Computed values

formula	space group	system	functional	remark	result
Hf4NbZn5	No. 123	-	r2SCAN+SOC	-	density of states N(E) averaged over approximately EF ± 0.4 eV 0.481 states/eV per atom
TiTaCo4Pt2	No. 25	neutral missing cobalt atom (V_Co) (site 3 of 4), 32-atom cell	r2SCAN	doubtful	density of states N(E) averaged over approximately EF ± 0.4 eV 0.453 states/eV per atom; spin polarization near EF -59.24 %; net spin magnetization integrated over the cell 10.03 μB; largest single-site spin moment (m_max) 1.517 μB
Pb2Sn3HgTe6	No. 2	gallium replacing lead (Ga_Pb), 1 in 6	PBEsol	-	density of states N(E) averaged over approximately EF ± 0.4 eV 0.350 states/eV per atom
CuMn5S8	No. 119	germanium replacing manganese (Ge_Mn) (4-fold site), 1 in 10	HSE06	-	density of states N(E) averaged over approximately EF ± 0.4 eV 0.029 states/eV per atom; spin polarization near EF -96.08 %; net spin magnetization integrated over the cell 11 μB; largest single-site spin moment (m_max) 4.135 μB
Sc5ZrRu6	C2/m	Y substituting for Sc (site 3 of 3), 1 in 10	r2SCAN	-	density of states N(E) averaged over approximately EF ± 0.4 eV 0.729 states/eV per atom
Y3Rh4In7	P-1	neutral Y-on-Rh antisite (9-fold site), 28-atom cell	optB88-vdW	-	density of states N(E) averaged over approximately EF ± 0.4 eV 0.549 states/eV per atom
Y4PdAg2Ga	No. 166	indium replacing gallium (In_Ga), 1 in 4	r2SCAN	-	density of states N(E) averaged over approximately EF ± 0.4 eV 0.610 states/eV per atom
Au2In2SnBi	No. 160	-	rSCAN	-	density of states N(E) averaged over approximately EF ± 0.4 eV 0.373 states/eV per atom
Ba2PtAs2	No. 12	phosphorus replacing arsenic (P_As) (3-fold site), 1 in 12	PBEsol	-	density of states N(E) averaged over approximately EF ± 0.4 eV 0.434 states/eV per atom
PdNi3N	No. 12	neutral missing nickel atom (V_Ni) (site 2 of 3), 30-atom cell	PBEsol	-	density of states N(E) averaged over approximately EF ± 0.4 eV 1.199 states/eV per atom
YbCr4Al8	I4/mmm	Co substituting for Cr, 25% Co	PBEsol	doubtful	density of states N(E) averaged over approximately EF ± 0.4 eV 1.369 states/eV per atom
Sn7Ge4Si	No. 156	neutral missing germanium atom (V_Ge) (site 2 of 4), 36-atom cell	MGGAC	-	density of states N(E) averaged over approximately EF ± 0.4 eV 0.179 states/eV per atom
RuNi8	No. 139	neutral ruthenium-on-nickel antisite defect (Ru_Ni) (next to 11 Ni and 1 Ru), 27-atom cell	r2SCAN+rVV10	-	density of states N(E) averaged over approximately EF ± 0.4 eV 0.988 states/eV per atom; spin polarization near EF -44.96 %; largest single-site spin moment (m_max) 1.541 μB
Na2TcI6	R-3	Te substituting for I, 1 in 24	r2SCAN	-	density of states N(E) averaged over approximately EF ± 0.4 eV 0.730 states/eV per atom
Au6AgSn5	No. 6	magnesium replacing silver (Mg_Ag), 1 in 4	HSE06	-	density of states N(E) averaged over approximately EF ± 0.4 eV 0.303 states/eV per atom
Mg2NiGa8	Cmmm	Al substituting for Ga (site 2 of 3), 1 in 24	r2SCAN	-	density of states N(E) averaged over approximately EF ± 0.4 eV 0.333 states/eV per atom
NiAl2O4	No. 141	beryllium replacing nickel (Be_Ni), 1 in 4	r2SCAN	doubtful: the run may have ended in a false, metastable or unconverged electronic or spin state	density of states N(E) averaged over approximately EF ± 0.4 eV 0.038 states/eV per atom
TiTa2VSi8	No. 5	neutral missing silicon atom (Va_Si) (next to 4 Si, 2 Ta, 1 Ti and 1 V), 36-atom cell	WC	-	density of states N(E) averaged over approximately EF ± 0.4 eV 0.448 states/eV per atom
TiRu2Pt2Al3	No. 99	nickel replacing ruthenium (Ni_Ru) (next to 4 Al, 1 Pt, 5 Ru and 4 Ti), 1 in 8	PBEsol	-	density of states N(E) averaged over approximately EF ± 0.4 eV 0.392 states/eV per atom
CrSnO2	P63/mmc	-	r2SCAN+rVV10	doubtful	density of states N(E) averaged over approximately EF ± 0.4 eV 0.126 states/eV per atom
YPt2Ge2	No. 67	lead replacing germanium (Pb_Ge) (4-fold site), 1 in 12	HSE06	-	density of states N(E) averaged over approximately EF ± 0.4 eV 0.410 states/eV per atom
RhBiS2	R-3m	-	LDA	-	density of states N(E) averaged over approximately EF ± 0.4 eV 0.286 states/eV per atom
SrCoGa5	No. 123	aluminum replacing gallium (Al_Ga) (12-fold site), 1 in 20	HSEsol	-	density of states N(E) averaged over approximately EF ± 0.4 eV 0.304 states/eV per atom
Sc6Ge2PTe3	No. 12	-	HSE12s	-	density of states N(E) averaged over approximately EF ± 0.4 eV 0.213 states/eV per atom